Relaxed structures from a DFT study of Mg on Si's site next to Si on N's site in Si3N4 (P63/m)

They can include metastable forms and reference structures, such as a clean host or a free molecule. Learned potentials proposed many of the starting structures, and made any amorphous part.

A periodic cell (MgN95Si72, charge +1), relaxed in HSE06:
168
Lattice="0 -13.173 0 11.4082 -6.5865 0 -3.8027 6.5865 11.6245" pbc="T T T"
Si 11.016 -17.155 0.72
N 8.628 -15.372 0.728
Si 5.397 -14.692 0.726
Si 10.014 -14.319 0.737
N 5.237 -12.967 0.732
N 8.992 -11.213 0.721
N 1.435 -10.926 0.732
Si 7.42 -10.506 0.728
Si 1.572 -9.038 0.729
N -0.086 -8.879 0.732
N 7.616 -8.79 0.727
N 4.781 -8.653 0.727
Si 9.22 -8.131 0.715
Si 6.28 -7.718 0.718
N 8.97 -6.408 0.711
N 5.115 -4.657 0.707
Si 3.539 -3.865 0.697
N 1.024 -2.191 0.743
N 3.798 -2.156 0.742
Si 2.401 -1.15 0.727
Mg 3.086 -6.771 0.887
N 2.468 -8.565 2.146
N 2.784 -4.526 2.136
N 10.368 -17.679 2.191
Si 7.808 -15.854 2.181
N 6.222 -15.158 2.177
N 9.97 -13.383 2.185
N 2.342 -13.347 2.163
Si 5.217 -12.04 2.185
Si 2.242 -11.641 2.22
Si 9.796 -11.648 2.192
N 3.83 -10.987 2.168
N 6.581 -10.978 2.177
Si 4.086 -9.295 2.211
N 10.036 -8.547 2.179
N 6.174 -6.783 2.177
Si 1.227 -5.594 2.188
Si 8.925 -5.48 2.178
Si 5.986 -5.05 2.176
N 7.582 -4.397 2.161
Si 0.204 -2.695 2.192
N -0.045 -4.384 2.251
N 8.625 -15.367 3.628
Si 5.374 -14.717 3.63
Si 10.017 -14.33 3.633
N 5.209 -12.981 3.631
N 1.383 -11.175 3.627
N 8.956 -11.21 3.642
Si -0.225 -10.51 3.626
Si 7.388 -10.494 3.642
N -0.008 -8.798 3.583
N 7.6 -8.781 3.63
N 4.83 -8.747 3.645
Si 1.565 -8.081 3.645
Si 9.196 -8.117 3.632
Si 6.241 -7.726 3.645
N 8.97 -6.399 3.631
N 5.159 -4.617 3.631
Si 3.551 -3.942 3.604
N 1.014 -2.175 3.635
N 3.774 -2.207 3.602
Si 2.403 -1.154 3.629
N 1.391 -6.392 3.773
Si 5.184 -12.024 5.084
Si 2.215 -11.645 5.089
N 3.807 -10.977 5.069
N 6.575 -10.991 5.087
Si 4.009 -9.26 5.099
N 2.424 -8.569 5.082
N -1.421 -6.792 5.08
N 6.191 -6.784 5.092
Si 8.974 -5.435 5.073
Si -1.595 -5.064 5.086
Si 6.005 -5.057 5.088
N -0.008 -4.386 5.126
N 2.78 -4.396 5.097
N 7.599 -4.39 5.074
Si 0.206 -2.676 5.088
Si 7.812 -2.676 5.085
N -1.378 -1.971 5.083
N 6.221 -1.98 5.078
N 2.39 -0.196 5.074
N -1.022 2.169 5.066
Si 1.38 -5.417 5.153
N 8.624 -15.344 6.531
N 5.213 -12.971 6.531
N 1.374 -11.192 6.526
N 8.975 -11.194 6.535
Si -0.211 -10.482 6.513
Si 7.39 -10.494 6.537
N 0.004 -8.766 6.509
N 4.825 -8.762 6.542
N 7.603 -8.778 6.545
Si 1.598 -8.093 6.543
Si 9.198 -8.102 6.537
Si -1.384 -7.733 6.534
Si 6.225 -7.736 6.545
N 9.024 -6.378 6.515
N 5.181 -4.613 6.547
Si 3.599 -3.901 6.54
N 1.018 -2.162 6.536
N 3.804 -2.185 6.535
Si 5.397 -1.523 6.536
Si 2.424 -1.148 6.53
N 1.421 -6.371 6.598
Si 5.177 -12.029 7.983
N 3.805 -10.978 7.985
N 6.585 -11.008 7.99
Si 4.02 -9.263 7.994
N 2.441 -8.551 7.993
N -1.427 -6.771 7.985
N 6.2 -6.795 8.002
Si 1.402 -5.412 8.023
Si 6.028 -5.065 7.999
Si -1.584 -5.049 7.975
N 0.011 -4.381 8.02
N 2.801 -4.392 8.005
N 7.616 -4.388 7.985
Si 0.211 -2.666 7.98
Si 7.827 -2.675 7.989
N -1.381 -1.992 7.991
N 6.238 -1.975 7.983
N 2.398 -0.195 7.982
Si -2.403 1.167 7.963
Si 2.207 1.531 7.98
N -1.019 2.22 7.958
Si 7.388 -10.511 9.432
N 0.017 -8.697 9.4
Si 1.613 -8.076 9.438
Si -1.399 -7.713 9.437
N -2.418 -4.597 9.442
N 1.027 -2.15 9.435
Si -2.216 -1.509 9.438
Si 5.419 -1.543 9.443
Si 2.451 -1.145 9.428
N -2.342 0.196 9.367
N 5.189 0.18 9.427
N 1.361 1.995 9.422
Si -0.205 2.766 9.391
N -2.784 4.425 9.442
N 4.831 -8.773 9.452
N 7.609 -8.798 9.474
Si 6.231 -7.745 9.452
N 1.446 -6.356 9.469
N 5.207 -4.622 9.465
Si 3.624 -3.913 9.452
N 3.818 -2.197 9.453
N -1.041 2.409 10.815
N 6.569 -11.086 10.87
N 3.782 -10.979 10.892
Si 4.009 -9.264 10.895
N 2.426 -8.558 10.899
N -1.458 -6.753 10.918
N 6.223 -6.81 10.912
Si 1.425 -5.434 10.914
Si 6.08 -5.075 10.909
Si -1.554 -5.042 10.855
N 7.686 -4.462 10.924
N 0.035 -4.39 10.922
N 2.791 -4.383 10.907
Si 0.266 -2.69 10.866
N -1.372 -2.047 10.92
N 6.261 -2.006 10.896
N 2.398 -0.193 10.886
Si -2.219 1.089 10.895
Si 5.124 1.111 10.874
Si 2.184 1.537 10.873
Si -3.546 3.844 10.901

A periodic cell (MgN95Si72, charge +2, net moment 1 μB), relaxed in HSE06:
168
Lattice="0 -13.173 0 11.4082 -6.5865 0 -3.8027 6.5865 11.6245" pbc="T T T"
Si 11.149 -17.057 0.727
N 8.658 -15.377 0.726
Si 5.564 -14.792 0.724
Mg 3.113 -14.547 0.724
Si 10.04 -14.322 0.728
Si 0.972 -13.432 0.726
N 5.102 -13.078 0.721
N 1.332 -11.271 0.726
N 8.99 -11.202 0.724
Si 7.399 -10.517 0.722
N 0.015 -8.78 0.729
N 4.826 -8.761 0.725
N 7.594 -8.803 0.721
Si 1.608 -8.108 0.728
Si 9.178 -8.129 0.725
Si 6.23 -7.744 0.723
N 1.445 -6.385 0.727
N 9.014 -6.4 0.728
N 5.241 -4.662 0.727
Si 3.69 -3.968 0.728
N 0.96 -2.08 0.725
N 2.152 -13.312 2.138
N 10.394 -17.588 2.189
Si 7.881 -15.884 2.196
N 6.298 -15.156 2.207
N 10.004 -13.381 2.181
Si 5.181 -12.043 2.176
Si 9.82 -11.66 2.175
Si 2.222 -11.56 2.235
N 3.819 -10.98 2.162
N 6.59 -11.047 2.161
Si 4.03 -9.251 2.181
N 2.426 -8.591 2.179
N 10.015 -8.569 2.184
N 6.207 -6.806 2.185
Si 9 -5.459 2.189
Si 1.401 -5.432 2.17
Si 6.048 -5.087 2.2
N 0.014 -4.403 2.159
N 2.806 -4.383 2.153
N 7.632 -4.411 2.189
Si 0.177 -2.7 2.188
N 3.772 -2.142 3.469
N 8.649 -15.359 3.647
Si 5.395 -14.686 3.625
Si 10.032 -14.314 3.645
N 5.184 -12.97 3.625
N 8.985 -11.208 3.623
Si 7.393 -10.519 3.624
N 0.001 -8.762 3.64
N 4.82 -8.766 3.635
N 7.597 -8.802 3.626
Si 1.598 -8.106 3.636
Si 9.184 -8.12 3.645
Si 6.227 -7.751 3.639
N 1.442 -6.374 3.62
N 9.024 -6.393 3.645
N 5.184 -4.59 3.625
Si 3.598 -3.887 3.615
N 0.991 -2.19 3.626
Si 2.34 -1.13 3.603
N 1.377 -11.131 3.659
Si -0.227 -10.469 3.652
Si 5.176 -12.015 5.087
Si 2.202 -11.634 5.102
N 3.797 -10.976 5.082
N 6.584 -11.009 5.076
Si 4.009 -9.258 5.09
N 2.425 -8.553 5.091
N -1.409 -6.787 5.098
N 6.193 -6.789 5.081
Si 1.391 -5.422 5.074
Si 8.987 -5.431 5.096
Si -1.592 -5.064 5.081
Si 6.011 -5.063 5.088
N 0.001 -4.395 5.075
N 2.786 -4.38 5.064
N 7.604 -4.391 5.087
Si 0.196 -2.681 5.093
Si 7.814 -2.676 5.088
N -1.385 -1.979 5.093
N 6.216 -1.974 5.071
N 2.364 -0.195 5.059
N -1.024 2.189 5.099
N 8.612 -15.34 6.542
N 5.203 -12.967 6.533
N 1.366 -11.195 6.55
N 8.976 -11.196 6.527
Si 7.389 -10.494 6.528
N 4.814 -8.758 6.539
N 7.599 -8.778 6.537
Si 1.59 -8.096 6.54
Si 9.193 -8.103 6.545
Si 6.219 -7.737 6.537
N 1.416 -6.371 6.528
N 5.174 -4.61 6.537
Si 3.591 -3.905 6.531
N 1.014 -2.174 6.533
N 3.793 -2.187 6.495
Si 5.386 -1.517 6.529
Si 2.41 -1.148 6.522
Si -0.216 -10.484 6.554
N -0.005 -8.767 6.582
Si -1.393 -7.733 6.554
N 9.028 -6.373 6.552
Si 5.181 -12.02 7.988
N 3.799 -10.978 7.994
N 6.582 -10.996 7.984
Si 4.012 -9.263 7.989
N 2.415 -8.558 8
N -1.436 -6.781 8.018
N 6.194 -6.786 7.987
Si 1.378 -5.424 7.979
Si 6.012 -5.065 7.988
Si -1.598 -5.047 7.974
N -0.002 -4.388 7.99
N 2.785 -4.415 7.986
N 7.606 -4.395 7.999
Si 0.207 -2.67 7.986
Si 7.799 -2.682 7.982
N -1.374 -1.966 7.993
N 6.216 -1.981 7.979
N 2.388 -0.204 7.983
Si -2.413 1.163 8.003
Si 2.207 1.523 7.994
N -1.02 2.213 8.018
Si 7.379 -10.471 9.427
N 4.847 -8.775 9.431
N 7.607 -8.763 9.449
Si 1.594 -8.098 9.446
Si 6.23 -7.729 9.437
N 1.386 -6.382 9.44
N 5.182 -4.62 9.448
N -2.424 -4.544 9.417
Si 3.591 -3.932 9.442
N 1.019 -2.18 9.44
N 3.793 -2.215 9.435
Si -2.204 -1.52 9.445
Si 5.38 -1.534 9.43
Si 2.424 -1.165 9.429
N 5.218 0.192 9.437
N -2.814 4.399 9.448
Si -1.464 -7.716 9.472
N -2.361 0.212 9.459
N 1.38 1.995 9.454
Si -0.206 2.701 9.466
N -0.03 -8.727 9.609
Si -1.58 -4.972 10.842
Si 5.197 -12.046 10.892
N 3.829 -10.998 10.891
N 6.591 -11.004 10.891
Si 4.079 -9.298 10.88
N 2.495 -8.57 10.865
N 6.2 -6.794 10.9
N -1.651 -6.725 10.938
Si 1.38 -5.456 10.891
Si 6.016 -5.073 10.897
N 2.788 -4.459 10.906
N 0.017 -4.394 10.91
N 7.619 -4.402 10.915
Si 0.227 -2.664 10.895
Si 7.782 -2.699 10.887
N -1.376 -2.004 10.902
N 6.211 -1.983 10.891
N 2.404 -0.22 10.885
Si -2.402 1.155 10.907
Si 2.246 1.499 10.879
N -0.998 2.205 10.927

A periodic cell (MgN95Si72, charge +1), relaxed in HSE06:
168
Lattice="0 -13.173 0 11.4082 -6.5865 0 -3.8027 6.5865 11.6245" pbc="T T T"
N 8.642 -15.368 0.727
Si 5.52 -14.807 0.724
Mg 3.034 -14.498 0.724
Si 10.033 -14.325 0.728
N 5.109 -13.08 0.723
N 8.991 -11.21 0.725
N 1.422 -11.086 0.726
Si -0.217 -10.477 0.727
Si 7.402 -10.519 0.723
N 0.005 -8.768 0.728
N 4.833 -8.768 0.724
N 7.601 -8.805 0.721
Si 1.608 -8.121 0.726
Si 9.19 -8.123 0.725
Si 6.237 -7.746 0.722
N 1.447 -6.392 0.725
N 8.948 -6.402 0.727
N 5.237 -4.654 0.725
Si 3.683 -3.948 0.726
N 1.002 -2.171 0.724
Si 0.743 -0.312 0.725
N 2.16 -13.31 2.146
N 10.395 -17.578 2.181
Si 7.87 -15.881 2.194
N 6.28 -15.167 2.204
N 9.992 -13.386 2.183
Si 5.18 -12.047 2.178
Si 9.818 -11.668 2.178
Si 2.218 -11.572 2.204
N 6.594 -11.051 2.163
N 3.827 -10.984 2.175
Si 4.031 -9.259 2.18
N 2.441 -8.567 2.183
N 10.022 -8.59 2.18
N 6.2 -6.806 2.185
Si 9.005 -5.455 2.178
Si 1.407 -5.442 2.169
Si 6.047 -5.086 2.197
N 0.013 -4.425 2.171
N 2.81 -4.391 2.155
N 7.631 -4.409 2.192
Si 0.194 -2.725 2.179
N 3.77 -2.145 3.483
N 8.642 -15.356 3.646
Si 5.39 -14.691 3.627
Si 10.032 -14.32 3.645
N 5.198 -12.975 3.631
N 8.984 -11.211 3.628
Si -0.217 -10.474 3.642
Si 7.394 -10.519 3.625
N 0.004 -8.763 3.64
N 4.826 -8.772 3.637
N 7.601 -8.801 3.624
Si 1.604 -8.108 3.634
Si 9.193 -8.123 3.635
Si 6.228 -7.753 3.637
N 1.444 -6.377 3.624
N 9.03 -6.394 3.637
N 5.184 -4.593 3.627
Si 3.596 -3.886 3.615
N 0.998 -2.201 3.623
Si 2.337 -1.115 3.587
N 1.386 -11.126 3.652
Si 5.18 -12.018 5.088
Si 2.204 -11.637 5.09
N 3.801 -10.98 5.087
N 6.587 -11.008 5.079
Si 4.013 -9.263 5.089
N 2.43 -8.554 5.092
N -1.41 -6.791 5.098
N 6.194 -6.792 5.081
Si 1.392 -5.425 5.075
Si 8.992 -5.434 5.088
Si -1.591 -5.067 5.085
Si 6.013 -5.065 5.086
N 0.002 -4.398 5.079
N 2.788 -4.385 5.067
N 7.606 -4.395 5.085
Si 0.202 -2.684 5.087
Si 7.814 -2.679 5.088
N -1.38 -1.98 5.088
N 6.216 -1.98 5.075
N 2.363 -0.198 5.062
N -1.02 2.187 5.092
N 8.614 -15.344 6.541
N 5.21 -12.969 6.537
N 1.37 -11.196 6.545
N 8.979 -11.197 6.531
Si -0.212 -10.487 6.547
Si 7.393 -10.496 6.533
N 4.817 -8.761 6.54
N 7.603 -8.779 6.535
Si 1.592 -8.1 6.539
Si 9.197 -8.105 6.54
Si 6.222 -7.74 6.537
N 1.42 -6.374 6.53
N 9.03 -6.376 6.545
N 5.175 -4.614 6.536
Si 3.592 -3.907 6.531
N 1.017 -2.179 6.531
N 3.796 -2.189 6.5
Si 5.389 -1.52 6.532
Si 2.411 -1.149 6.519
N -0.004 -8.77 6.576
Si -1.392 -7.735 6.556
Si 5.187 -12.023 7.993
N 3.803 -10.982 7.994
N 6.586 -10.996 7.989
Si 4.012 -9.267 7.99
N 2.415 -8.564 7.999
N -1.438 -6.784 8.014
N 6.195 -6.789 7.987
Si 1.38 -5.428 7.982
Si -1.598 -5.05 7.985
Si 6.014 -5.067 7.988
N 0.001 -4.393 7.986
N 2.786 -4.416 7.986
N 7.607 -4.398 7.992
Si 0.211 -2.675 7.985
Si 7.805 -2.684 7.986
N -1.369 -1.967 7.988
N 6.219 -1.984 7.982
N 2.39 -0.207 7.981
Si -2.411 1.161 7.998
Si 2.209 1.521 7.99
N -1.018 2.207 8.01
Si 7.389 -10.475 9.436
N 4.84 -8.771 9.432
N 7.61 -8.764 9.446
Si 1.588 -8.104 9.446
Si 6.23 -7.734 9.438
N 1.399 -6.386 9.438
N 5.182 -4.623 9.445
N -2.416 -4.539 9.424
Si 3.592 -3.932 9.444
N 1.025 -2.186 9.437
N 3.798 -2.214 9.437
Si -2.199 -1.521 9.443
Si 5.39 -1.537 9.438
Si 2.425 -1.166 9.429
N 5.225 0.19 9.443
N 1.38 1.992 9.448
N -2.807 4.388 9.449
Si -1.467 -7.701 9.487
N -2.359 0.21 9.45
Si -0.207 2.702 9.461
N -0.032 -8.731 9.593
Si 5.202 -12.042 10.9
N 3.828 -10.996 10.886
N 6.592 -10.993 10.897
Si 4.067 -9.295 10.883
N 2.477 -8.58 10.87
N 6.189 -6.799 10.898
N -1.644 -6.723 10.929
Si 1.378 -5.46 10.893
Si 6.015 -5.081 10.896
Si -1.585 -4.985 10.871
N 2.792 -4.463 10.906
N 0.025 -4.398 10.898
N 7.618 -4.425 10.902
Si 0.229 -2.672 10.894
Si 7.799 -2.725 10.894
N -1.36 -1.98 10.894
N 6.218 -2.004 10.893
N 2.397 -0.22 10.883
Si -2.396 1.145 10.906
Si 2.244 1.5 10.878
N -0.993 2.196 10.921

A periodic cell (MgN95Si72, net moment 1 μB), relaxed in HSE06:
168
Lattice="0 -13.173 0 11.4082 -6.5865 0 -3.8027 6.5865 11.6245" pbc="T T T"
N 8.558 -15.31 0.726
Si 10.012 -14.331 0.726
Mg 6.712 -14.035 0.701
N 5.224 -12.777 0.731
N 8.941 -11.249 0.723
N 1.376 -11.126 0.722
Si -0.223 -10.492 0.728
Si 7.37 -10.496 0.719
N -0.029 -8.781 0.73
N 7.611 -8.796 0.72
N 4.813 -8.739 0.724
Si 1.566 -8.111 0.722
Si 9.2 -8.137 0.727
Si 6.239 -7.756 0.718
N 1.34 -6.398 0.719
N 9.073 -6.415 0.73
N 5.212 -4.876 0.713
N 0.927 -2.142 0.723
Si 3.654 -4.159 0.757
Si 2.263 -1.026 0.756
Si 4.185 -2.054 1.265
N 10.393 -17.583 2.187
Si 7.845 -15.933 2.239
N 9.958 -13.388 2.186
N 2.184 -13.262 2.218
Si 5.149 -11.941 2.172
Si 9.791 -11.662 2.183
Si 2.17 -11.55 2.203
N 6.586 -10.959 2.203
N 3.765 -10.916 2.219
Si 4.001 -9.215 2.182
N 10.006 -8.593 2.195
N 2.413 -8.523 2.178
N 6.256 -6.846 2.198
Si 1.323 -5.484 2.187
Si 9.027 -5.475 2.183
Si 6.06 -5.139 2.178
N 2.78 -4.581 2.195
N 7.641 -4.457 2.176
N -0.024 -4.407 2.175
Si 0.181 -2.694 2.177
N 6.337 -15.18 2.31
N 3.813 -2.171 3.277
Si 5.478 -14.638 3.627
N 5.192 -12.934 3.63
N 8.973 -11.216 3.641
N -0.007 -8.773 3.636
N 4.813 -8.743 3.638
Si 1.58 -8.112 3.642
N 9.046 -6.396 3.647
N 5.191 -4.636 3.612
Si 3.598 -3.97 3.575
N 1.019 -2.202 3.624
Si 2.354 -1.108 3.584
N 8.685 -15.409 3.668
Si 10.029 -14.329 3.651
N 1.363 -11.123 3.671
Si -0.236 -10.477 3.656
Si 7.397 -10.498 3.651
N 7.615 -8.793 3.673
Si 9.197 -8.12 3.65
Si 6.238 -7.764 3.651
N 1.345 -6.4 3.652
N 2.789 -4.391 5.047
Si 5.176 -12.006 5.094
Si 2.205 -11.637 5.089
N 3.796 -10.97 5.099
N 6.584 -10.997 5.098
Si 4.006 -9.253 5.086
N 2.424 -8.547 5.086
N -1.422 -6.793 5.1
N 6.207 -6.796 5.09
Si 1.373 -5.428 5.08
Si 8.988 -5.434 5.093
Si -1.595 -5.07 5.094
Si 6.016 -5.076 5.08
N -0.004 -4.39 5.081
N 7.601 -4.396 5.084
Si 0.209 -2.681 5.087
Si 7.819 -2.682 5.098
N -1.37 -1.976 5.098
N 6.227 -1.958 5.103
N 2.393 -0.209 5.058
N -1.027 2.18 5.107
N 3.804 -2.195 6.445
N 8.622 -15.35 6.549
N 5.203 -12.963 6.543
N 1.366 -11.217 6.545
N 8.979 -11.204 6.541
Si 7.394 -10.499 6.546
N 4.818 -8.761 6.531
Si 1.592 -8.095 6.541
Si 9.198 -8.105 6.546
Si 6.223 -7.747 6.542
N 1.411 -6.369 6.53
N 9.02 -6.379 6.546
N 5.175 -4.622 6.527
Si 3.594 -3.914 6.512
N 1.022 -2.178 6.531
Si 5.394 -1.509 6.541
Si 2.419 -1.156 6.514
Si -0.212 -10.495 6.558
N -0.001 -8.778 6.561
N 7.607 -8.783 6.551
Si -1.385 -7.741 6.556
Si 5.181 -12.015 7.996
N 3.796 -10.981 7.994
N 6.585 -11.002 7.991
Si 4.002 -9.259 7.983
N 2.42 -8.542 7.978
N -1.412 -6.795 8.009
N 6.193 -6.793 7.988
Si 1.377 -5.433 7.993
Si -1.593 -5.064 7.995
Si 6.015 -5.071 7.982
N -0.003 -4.389 7.978
N 2.783 -4.407 7.963
N 7.604 -4.391 7.987
Si 0.21 -2.676 7.986
Si 7.815 -2.677 7.996
N -1.368 -1.961 7.993
N 6.226 -1.982 7.983
N 2.409 -0.217 7.968
Si -2.418 1.162 7.996
Si 2.211 1.509 7.991
N -1.014 2.186 8.017
Si 7.384 -10.484 9.439
N 4.897 -8.836 9.405
Si 6.232 -7.752 9.432
N -2.437 -4.582 9.428
N 5.175 -4.629 9.432
Si 3.595 -3.917 9.416
N 1.014 -2.164 9.432
N 3.811 -2.211 9.38
Si -2.208 -1.512 9.441
Si 5.391 -1.534 9.43
Si 2.436 -1.18 9.412
N -2.416 0.207 9.44
N 5.241 0.189 9.437
N 7.617 -8.774 9.452
Si 1.619 -8.1 9.484
Si -1.39 -7.735 9.474
N 1.388 -6.362 9.451
N 1.38 1.933 9.452
Si -0.195 2.668 9.479
N -2.79 4.403 9.452
N -0.003 -8.78 9.562
Si 4.025 -9.343 10.822
N 2.534 -8.605 10.772
Si 5.221 -12.061 10.899
N 3.839 -11.046 10.901
N 6.591 -10.999 10.9
N 6.158 -6.804 10.893
N -1.505 -6.737 10.89
Si 1.344 -5.375 10.898
Si 5.998 -5.076 10.889
Si -1.612 -5.011 10.887
N 2.782 -4.38 10.865
N 7.59 -4.399 10.898
N -0.034 -4.338 10.863
Si 7.789 -2.683 10.89
Si 0.201 -2.64 10.89
N 6.199 -2.008 10.883
N -1.38 -1.936 10.9
N 2.458 -0.263 10.863
Si -2.445 1.141 10.898
Si 2.254 1.449 10.876
N -1.007 2.111 10.912

A periodic cell (MgN95Si72, charge -1), relaxed in HSE06:
168
Lattice="0 -13.173 0 11.4082 -6.5865 0 -3.8027 6.5865 11.6245" pbc="T T T"
N 8.664 -15.389 0.728
Si 5.457 -14.549 0.727
Si 10.035 -14.346 0.731
N 5.561 -12.773 0.725
N 8.961 -11.225 0.727
N 1.451 -11.088 0.725
Si -0.203 -10.511 0.728
Si 7.4 -10.469 0.724
N 0.002 -8.801 0.73
N 7.616 -8.76 0.72
N 4.827 -8.736 0.726
Si 1.592 -8.141 0.729
Si 9.202 -8.093 0.719
Si 6.239 -7.719 0.72
N 1.343 -6.436 0.727
N 8.949 -6.38 0.723
N 5.184 -4.689 0.722
Si 3.549 -3.959 0.723
N 0.944 -2.197 0.721
Mg 3.08 -1.573 0.724
Si 0.809 -0.345 0.723
N 2.187 -13.339 2.124
N 10.403 -17.599 2.18
Si 7.844 -15.853 2.184
N 6.316 -15.096 2.184
N 9.979 -13.402 2.19
Si 5.27 -11.954 2.178
Si 9.791 -11.683 2.183
Si 2.251 -11.6 2.195
N 3.845 -10.966 2.185
N 6.611 -10.88 2.219
Si 4.031 -9.242 2.184
N 2.436 -8.557 2.194
N 10.011 -8.585 2.184
N 6.21 -6.794 2.192
Si 1.356 -5.507 2.192
Si 8.985 -5.433 2.172
Si 6.018 -5.065 2.168
N 2.794 -4.609 2.216
N -0.019 -4.446 2.181
N 7.615 -4.392 2.189
Si 0.173 -2.747 2.176
N 3.763 -2.186 3.486
N 8.656 -15.377 3.65
Si 5.387 -14.687 3.566
N 5.217 -12.949 3.61
N 8.979 -11.21 3.645
N 1.398 -11.145 3.639
Si -0.211 -10.502 3.636
N -0.003 -8.794 3.644
N 4.821 -8.746 3.647
Si 9.204 -8.094 3.637
Si 6.228 -7.729 3.642
N 9.032 -6.373 3.631
N 5.187 -4.593 3.628
Si 3.573 -3.938 3.587
N 0.995 -2.215 3.613
Si 2.354 -1.141 3.561
Si 10.033 -14.338 3.651
Si 7.417 -10.458 3.663
N 7.618 -8.752 3.676
Si 1.587 -8.132 3.654
N 1.344 -6.425 3.668
N 2.37 -0.208 5.042
Si 5.189 -12.016 5.073
Si 2.212 -11.647 5.08
N 3.806 -10.978 5.087
N 6.59 -10.987 5.096
Si 4.011 -9.26 5.095
N 2.423 -8.564 5.111
N -1.416 -6.801 5.107
N 6.19 -6.782 5.094
Si 1.377 -5.445 5.09
Si 8.987 -5.426 5.083
Si -1.591 -5.077 5.094
Si 6.01 -5.055 5.078
N -0.002 -4.401 5.094
N 2.781 -4.417 5.069
N 7.605 -4.388 5.09
Si 0.207 -2.688 5.081
Si 7.805 -2.671 5.077
N -1.371 -1.971 5.087
N 6.212 -1.967 5.052
N -1.01 2.168 5.091
N 8.612 -15.349 6.539
N 5.21 -12.965 6.527
N 1.375 -11.2 6.534
N 8.983 -11.206 6.544
Si -0.213 -10.503 6.55
Si 7.398 -10.498 6.549
N 4.812 -8.756 6.547
N 7.603 -8.781 6.549
Si 9.196 -8.106 6.536
Si 6.218 -7.74 6.541
N 9.015 -6.382 6.53
N 5.174 -4.61 6.534
Si 3.587 -3.909 6.513
N 1.02 -2.178 6.526
N 3.797 -2.191 6.485
Si 5.391 -1.518 6.509
Si 2.417 -1.149 6.505
N -0.008 -8.783 6.578
Si 1.587 -8.109 6.567
Si -1.392 -7.745 6.566
N 1.412 -6.383 6.554
Si 5.182 -12.015 7.984
N 3.803 -10.976 7.982
N 6.595 -11.011 7.994
Si 4.002 -9.257 8.004
N 2.406 -8.558 8.026
N -1.432 -6.799 8.028
N 6.186 -6.794 7.991
Si 1.391 -5.43 8.002
Si -1.587 -5.065 7.998
Si 6.01 -5.072 7.984
N 0.006 -4.393 7.988
N 2.786 -4.396 7.974
N 7.6 -4.399 7.983
Si 0.216 -2.676 7.982
Si 7.805 -2.686 7.984
N -1.369 -1.976 7.98
N 6.227 -1.968 7.968
N 2.39 -0.198 7.962
Si -2.428 1.145 7.99
Si 2.209 1.53 7.989
N -1.021 2.169 7.999
Si 7.395 -10.503 9.448
N 4.853 -8.791 9.432
N 7.604 -8.795 9.447
Si 6.23 -7.751 9.44
N -2.404 -4.559 9.437
N 5.175 -4.62 9.435
Si 3.613 -3.87 9.408
N 1.022 -2.161 9.429
N 3.815 -2.165 9.383
Si -2.214 -1.544 9.433
Si 5.4 -1.508 9.422
Si 2.426 -1.142 9.42
N -2.459 0.162 9.411
N 5.226 0.212 9.437
N 1.384 1.99 9.44
Si 1.584 -8.101 9.51
Si -1.45 -7.73 9.51
N 1.417 -6.363 9.466
Si -0.229 2.647 9.482
N -2.812 4.374 9.453
N -0.04 -8.773 9.587
Si 5.182 -12.021 10.898
N 3.812 -10.979 10.884
N 6.601 -11.015 10.9
Si 4.04 -9.267 10.896
N 2.512 -8.511 10.894
N -1.615 -6.753 10.947
N 6.175 -6.814 10.899
Si 1.469 -5.367 10.897
Si 5.987 -5.095 10.896
Si -1.55 -5.014 10.881
N 0.043 -4.379 10.889
N 7.586 -4.446 10.895
N 2.808 -4.292 10.854
Si 0.23 -2.656 10.893
Si 7.777 -2.746 10.891
N -1.365 -1.97 10.89
N 6.206 -1.998 10.878
N 2.408 -0.208 10.872
Si -2.447 1.081 10.886
Si 2.215 1.52 10.901
N -1.009 1.978 10.855
